DFT results

Carbon substituting for oxygen in rock-salt magnesium oxide (charge +3, spin 1/2, about Cs symmetry, nucleus: Mg with 5 O at 1.96 to 2.15 Å and 1 C at 2.19 Å, 2.19 Å from the atom with the most spin, mean of 2 alike) was studied in HSE06 (remark: this charge is never the stable one; the isotropic part lacks core polarization), where its ²⁵Mg Fermi contact term a_iso equals 0.12 MHz and its dipolar hyperfine constant b(²⁵Mg) with A∥ = a + 2b equals -0.62 MHz.